First-principles data

The P(N) defect (site 1 of 4) in HfNbCN in P4mm (dopant: P, 12.5%) was studied in r2SCAN, where its unit-cell parameter a equals 3.183 angstrom, its cell parameter along the c axis equals 19.54 angstrom, its ⟨dNN⟩ (dopant site, 6-fold coordination) equals 2.683 angstrom and its ΔV/V (per-atom volumes) equals 7.410 %.